Computed values

compound & symmetry & method & bulk modulus [GPa] \\
\hline
AgMg₂InS₄ & I4̄2m, #121 & r²SCAN+rVV10 & 61 \\
Sc₃RhO₆ & Ia3̄, #206 & r²SCAN & 191 \\
brownmillerite-type Sr₂In₂O₅ & - & r²SCAN+rVV10 & 114 \\
zinc-blende Sn₀.₅Ge₀.₅ & - & r²SCAN+rVV10 & 57 \\
Pr₃RuSi₃ & C2/m, #12 & r²SCAN & 80 \\
Zr3Zn3N & Fd-3m & r²SCAN+rVV10 & 144 \\
CaZn₂N₂ & P3̄m1, #164 & r²SCAN+rVV10 & 139 \\
LaCu₄Si₂ & Cmmm, #65 & r²SCAN & 118 \\
Ag₂BeSnS₄ & I4̄, #82 & r²SCAN+rVV10 & 69 \\
Zr2Zn2In & P4/mbm & r²SCAN & 110 \\
HgH₁₀C₆O₂ & P2₁/c, #14 & r²SCAN+rVV10 & 14 \\
Cu₂ZnSnTe₃Se & Cm, #8 & r²SCAN+rVV10 & 57 \\